DFT results

Hf2TiS3Se3 (R3)
functional: MS-B86bl
orientationally averaged effective hole mass (harmonic average): 0.266 m_e

GaInZnS$_3$Te (P1, #1)
functional: SOGGA
orientationally averaged effective hole mass (harmonic average): 0.392 m_e

ordered Sr$_{0.5}$Ca$_{0.5}$SO$_4$ (P$\bar{3}$m1, #164)
functional: PBEsol
remark: doubtful
orientationally averaged effective hole mass (harmonic average): 2.696 m_e

Ba2GaO3Br (P4/nmm)
functional: GAM
orientationally averaged effective hole mass (harmonic average): 1.778 m_e

GaAsO$_3$ (R3m, #160)
functional: PBEsol
orientationally averaged effective hole mass (harmonic average): 1.567 m_e
single-crystal elastic constant C11: 218.5 GPa
single-crystal elastic constant C12: 125.5 GPa
single-crystal elastic constant C13: 33.34 GPa
single-crystal elastic constant C33: 131.6 GPa

ordered Sn$_{0.25}$Ge$_{0.5}$Si$_{0.25}$Se$_2$ (P$\bar{4}$, #81)
functional: LMBJ
remark: doubtful
orientationally averaged effective hole mass (harmonic average): 0.600 m_e

ScAl$_4$Sb$_5$ (scandium aluminum antimonide) (I$\bar{4}$, #82)
functional: PBEsol
orientationally averaged effective hole mass (harmonic average): 0.444 m_e
isotropic shear modulus μ (Hill approximation): 16.37 GPa
Young's modulus (Voigt–Reuss–Hill average): 44.35 GPa
single-crystal elastic constant C11: 67.52 GPa
single-crystal elastic constant C12: 39.98 GPa

MgTl2Se4 (R-3m)
functional: r2SCAN+D3(BJ)
remark: doubtful: the gap is so narrow that the bands may be inverted
orientationally averaged effective hole mass (harmonic average): 1.146 m_e

NaLiGa2Se4 (I-4)
functional: LDA
orientationally averaged effective hole mass (harmonic average): 0.475 m_e

GaAsO4 (I41/amd)
functional: MS0
remark: doubtful
orientationally averaged effective hole mass (harmonic average): 2.196 m_e

BaCaCdP$_2$ (barium calcium cadmium phosphide) (Cmc2$_1$, #36)
functional: r²SCAN
orientationally averaged effective hole mass (harmonic average): 0.342 m_e

In$_2$AgLiSe$_2$S$_2$ (C2, #5)
functional: r²SCAN
orientationally averaged effective hole mass (harmonic average): 0.476 m_e
highest Γ-point phonon frequency of the simulation cell: 348.5 1/cm
enthalpy of mixing ΔH$_{mix}$ from the I$\bar{4}$ end members LiAgIn$_2$S$_4$ and LiAgIn$_2$Se$_4$: 2.767 meV/atom

La2CN2O2 (P-3m1)
functional: PBEsol
remark: doubtful: two programs disagree under PBEsol
orientationally averaged effective hole mass (harmonic average): 2.333 m_e

ordered BaS$_{0.25}$Se$_{0.75}$ (Pmmm, #47)
functional: WC
orientationally averaged effective hole mass (harmonic average): 0.452 m_e

ordered In$_{0.5}$Al$_{0.5}$S$_{0.25}$Se$_{0.75}$ (Cm, #8)
functional: rVV10
orientationally averaged effective hole mass (harmonic average): 0.261 m_e
isotropic shear modulus μ (Hill approximation): 15.58 GPa
Young's modulus (Voigt–Reuss–Hill average): 39.73 GPa
highest Γ-point phonon frequency of the simulation cell: 362.7 1/cm
polycrystalline Poisson's ratio ν (Hill average): 0.275

ordered CaS$_{0.8}$Se$_{0.2}$ (I4/mmm, #139)
functional: LDA
orientationally averaged effective hole mass (harmonic average): 0.431 m_e

Na3BiSb2Te6 (C2/m)
functional: TASK
remark: doubtful
orientationally averaged effective hole mass (harmonic average): 0.585 m_e

Na$_3$Fr$_2$BrCl$_4$ (Cm, #8)
functional: PBEsol
remark: doubtful
orientationally averaged effective hole mass (harmonic average): 1.819 m_e

MgInGaHfO6 (R3)
functional: r2SCAN+D3(BJ)
orientationally averaged effective hole mass (harmonic average): 2.415 m_e
highest Γ-point phonon frequency of the simulation cell: 686.0 1/cm
enthalpy of mixing ΔH$_{mix}$ from the R3 end members MgGa$_2$HfO$_6$ and MgIn$_2$HfO$_6$: 14.39 meV/atom

ordered Cs$_{1.5}$Li$_{1.5}$P (R$\bar{3}$m, #166)
functional: r²SCAN
orientationally averaged effective hole mass (harmonic average): 2.120 m_e

SnZnLi$_2$S$_2$Se$_2$ (C2, #5)
functional: LDA
orientationally averaged effective hole mass (harmonic average): 0.520 m_e

ScAgS$_2$ (scandium silver sulfide) (P$\bar{4}$2$_1$m, #113)
functional: PBEsol
orientationally averaged effective hole mass (harmonic average): 0.515 m_e
isotropic shear modulus μ (Hill approximation): 37.35 GPa
Young's modulus (Voigt–Reuss–Hill average): 97.03 GPa
single-crystal elastic constant C11: 125.1 GPa
single-crystal elastic constant C12: 54.74 GPa

ordered Mg$_{0.5}$Hg$_{0.5}$S (P3m1, #156)
functional: r²SCAN
orientationally averaged effective hole mass (harmonic average): 0.390 m_e
energy relative to the P$\bar{4}$m2 phase: 3.66 meV/atom

BiSbSTe$_2$ (C2/m, #12)
functional: BEEF-vdW
remark: doubtful: the gap is so narrow that the bands may be inverted
orientationally averaged effective hole mass (harmonic average): 0.166 m_e